First-principles data

Compound & System & Functional & Remark & Result \\
\hline
breaking of the Si–N bond of Si(NH2)2-NH by a water molecule with the aid of H3PO4 in aqueous medium (silicon nitride modeled as the ring cluster Si(NH2)2NH(SiH2NH)2) & 3 further explicit waters, etchant at 1 mol/L, associative path & LC-ωPBE-D3(BJ)/SMD//B3LYP-D4 & this method missed its lab check; the change with temperature is unreliable; another path, with a much lower barrier, may be taken instead; ωB97M-V's Si-N barriers are far below those from measured etch rates & lg(k/s⁻¹) per bond from Eyring theory at 80 °C and c(etchant) = 1 mol/L 6.5; lg(k/s⁻¹) per bond from Eyring theory at 160 °C and c(etchant) = 1 mol/L 7.3 \\
Si-Si bond cleavage in Si(SiH3)2(OH)-SiH3 (a cluster model of silicon) by OH⁻ in aqueous solution & 3 further explicit waters, etchant at 1 mol/L, associative path & ωB97M-V/C-PCM//B3LYP-D4 & this method missed its lab check; the change with temperature is unreliable & lg(k/s⁻¹) per bond from Eyring theory at 80 °C and c(etchant) = 1 mol/L 4.9 \\
the aqueous cleavage of the Si-H bond of Si(SiH3)(PH2)(OH)-H (a cluster model of silicon with phosphorus) by OH⁻ & 3 further explicit waters, etchant at 1 mol/L, associative path & r2SCAN-D4/SMD//B3LYP-D4 & this method missed its lab check; the change with temperature is unreliable & lg(k/s⁻¹) per bond from Eyring theory at 80 °C and c(etchant) = 1 mol/L 4.4 \\
Si–Ge bond oxidation in SiH2(OH)-Ge(SiH3)3 (SiGe model cluster) by aqueous HO2⁻ & 3 further explicit waters, etchant at 1 mol/L, multistep oxidation & LC-ωPBE-D3(BJ)/SMD//B3LYP-D4 & this method missed its lab check; the change with temperature is unreliable; ωB97M-V's barriers for Ge and SiGe are far above those from measured etch rates & lg(k/s⁻¹) per bond from Eyring theory at 80 °C and c(etchant) = 1 mol/L 5.8 \\
aqueous reaction Si(NH2)(OH)2-NH2 + HF2⁻ (Si–N scission, SiN_x cluster model) & 3 further explicit waters, etchant at 1 mol/L, associative path & ωB97M-V/C-PCM//B3LYP-D4 & this method missed its lab check; the change with temperature is unreliable; ωB97M-V's Si-N barriers are far below those from measured etch rates & lg(k/s⁻¹) per bond from Eyring theory at 80 °C and c(etchant) = 1 mol/L 3.5 \\
aqueous Si-Si bond oxidation reaction SiH2(OH)-SiH2SiH3 + H2O2 (cluster model of silicon) & 3 further explicit waters, etchant at 1 mol/L, multistep oxidation & DLPNO-CCSD(T)/CBS//B3LYP-D4 plus ωB97M-V/SMD solvation & this method missed its lab check; the change with temperature is unreliable & lg(k/s⁻¹) per bond from Eyring theory at 80 °C and c(etchant) = 1 mol/L -4.7 \\
aqueous Ge(OH)3-SnH3 + OH⁻ reaction (Ge–Sn cleavage, GeSn cluster model) & 3 further explicit waters, etchant at 1 mol/L, associative path & LC-ωPBE-D3(BJ)/SMD//B3LYP-D4 & this method missed its lab check; the change with temperature is unreliable & lg(k/s⁻¹) per bond from Eyring theory at 80 °C and c(etchant) = 1 mol/L -1.1 \\
Si(OSiH3)3–CH3 + OH⁻(aq) (Si–C cleavage, low-k SiCOH cluster model) & 3 further explicit waters, etchant at 1 mol/L, associative path & LC-ωPBE-D3(BJ)/SMD//B3LYP-D4 & this method missed its lab check; the change with temperature is unreliable; B3LYP-D4 and ωB97M-V disagree, so the saddle may be misplaced & lg(k/s⁻¹) per bond from Eyring theory at 80 °C and c(etchant) = 1 mol/L -10.9 \\
aqueous cleavage of the Si-N bond of Si(NH2)3-NH2 (a cluster model of silicon nitride) by acetic acid & 3 further explicit waters, etchant at 1 mol/L, associative path & ωB97M-V/C-PCM//B3LYP-D4 & this method missed its lab check; the change with temperature is unreliable; ωB97M-V's Si-N barriers are far below those from measured etch rates & lg(k/s⁻¹) per bond from Eyring theory at 80 °C and c(etchant) = 1 mol/L 6.1 \\
aqueous SiH2(OH)-GeH3 + HF2⁻ reaction (Si–Ge cleavage, SiGe cluster model) & 3 further explicit waters, etchant at 1 mol/L, associative path & r2SCAN-D4/SMD//B3LYP-D4 & this method missed its lab check; the change with temperature is unreliable; ωB97M-V's barriers for Ge and SiGe are far above those from measured etch rates & lg(k/s⁻¹) per bond from Eyring theory at 80 °C and c(etchant) = 1 mol/L 4.8 \\
Si–N bond cleavage in the silicon oxynitride cluster model Si(OSiH3)3-NHSiH3 by HF in aqueous solution & 3 further explicit waters, etchant at 1 mol/L, associative path & PBE0-D3(BJ)/SMD//B3LYP-D4 & this method missed its lab check; the change with temperature is unreliable; ωB97M-V's Si-N barriers are far below those from measured etch rates & lg(k/s⁻¹) per bond from Eyring theory at 80 °C and c(etchant) = 1 mol/L 2.1 \\
Si-Si cleavage reaction between F⁻(aq) and the Si(SiH3)2(OH)-SiH3 cluster model of silicon & 1 further explicit water, etchant at 1 mol/L, associative path & r2SCAN-D4/SMD//B3LYP-D4 & this method missed its lab check; the change with temperature is unreliable; B3LYP-D4 and ωB97M-V disagree, so the saddle may be misplaced; with so few waters the separated reactants lie too high, so the etchant seems too reactive & lg(k/s⁻¹) per bond from Eyring theory at 80 °C and c(etchant) = 1 mol/L 7.0 \\
aqueous cleavage of the Si-N bond of SiF3-N(SiH3)2 (a cluster model of silicon nitride) by HO2⁻ (keeping its O-O bond) & 3 further explicit waters, etchant at 1 mol/L, associative path & LC-ωPBE-D3(BJ)/SMD//B3LYP-D4 & this method missed its lab check; the change with temperature is unreliable; ωB97M-V's Si-N barriers are far below those from measured etch rates & lg(k/s⁻¹) per bond from Eyring theory at 80 °C and c(etchant) = 1 mol/L 1.7 \\
aqueous cleavage of the Ge-Ge bond of GeH3-GeH3 (a cluster model of germanium) by HF & 3 further explicit waters, etchant at 1 mol/L, direct path with no adduct & ωB97M-V/C-PCM//B3LYP-D4 & this method missed its lab check; the change with temperature is unreliable; ωB97M-V's barriers for Ge and SiGe are far above those from measured etch rates & lg(k/s⁻¹) per bond from Eyring theory at 80 °C and c(etchant) = 1 mol/L -12.8 \\
the aqueous cleavage of the Sn-N bond of Sn(OH)3-NHSn(OH)3 (a cluster model of the oxidised surface of a nitride of Sn) by OH⁻ & 3 further explicit waters, etchant at 1 mol/L, hydrolysis & r2SCAN-D4/SMD//B3LYP-D4 & this method missed its lab check; the change with temperature is unreliable; the metal has fewer neighbors than in many solids, so may react far more easily than its film; the metal may hold too few waters; ωB97M-V's barriers on metals are below measured ones; forms with a further bridge, which can be much lower, were left out & lg(k/s⁻¹) per bond from Eyring theory at 80 °C and c(etchant) = 1 mol/L 4.8 \\
bond-cleaving attack of HF, accompanied by HCl, on the Si–N bond of the Si3N4 cluster model Si(NHSiH3)2(OH)-NHSiH3 in water & 3 further explicit waters, etchant at 1 mol/L, its parts already together, associative path & ωB97M-V/C-PCM//B3LYP-D4 & this method missed its lab check; the change with temperature is unreliable; ωB97M-V's Si-N barriers are far below those from measured etch rates & log10 of the pseudo-first-order Eyring rate constant per bond in s⁻¹ at 80 °C and 1 mol/L preassociated etchant 5.8 \\